Calculated properties

| Crystal | Space group | Theory | Result |
|---|---|---|---|
| Zn$_2$Pt$_3$La$_2$ | #63 | DFT (r2SCAN) | C$_{11}$ 148 GPa; C$_{12}$ 79.0 GPa; C$_{13}$ 98.2 GPa; C$_{22}$ 158 GPa; C$_{23}$ 77.0 GPa; C$_{33}$ 129 GPa |
| Ga$_3$Pt$_7$ | #12 | DFT (r2SCAN) | C$_{11}$ 285 GPa; C$_{12}$ 200 GPa; C$_{13}$ 173 GPa; C$_{22}$ 296 GPa; C$_{23}$ 181 GPa; C$_{33}$ 294 GPa |
| BaIn2O4 | P21/c | DFT (r2SCAN) | C$_{46}$ 7.5 GPa |
| SrHCl$_3$ | #14 | DFT (r2SCAN) | C$_{44}$ 13.3 GPa; C$_{55}$ 15.8 GPa; C$_{66}$ 12.0 GPa; C$_{15}$ -6.0 GPa; C$_{25}$ -1.4 GPa; C$_{35}$ -6.1 GPa |
| CrPTeS$_3$ | #12 | r²SCAN+rVV10 | C$_{44}$ 12.4 GPa; C$_{55}$ 7.7 GPa; C$_{66}$ 38.8 GPa; C$_{15}$ 3.7 GPa; C$_{25}$ -3.7 GPa; C$_{35}$ 0.8 GPa |
| SrK$_2$Br$_4$ | #55 | r²SCAN+rVV10 | C$_{44}$ 8.6 GPa; C$_{55}$ 10.9 GPa; C$_{66}$ 8.2 GPa |
| Ag$_2$PtSc | #139 | DFT (r2SCAN) | C$_{11}$ 181 GPa; C$_{12}$ 134 GPa; C$_{13}$ 95.5 GPa; C$_{33}$ 173 GPa; C$_{44}$ 60.4 GPa; C$_{66}$ 38.9 GPa |
| FeMn$_3$As$_4$ | #10 | DFT (r2SCAN) | C$_{46}$ -1.6 GPa |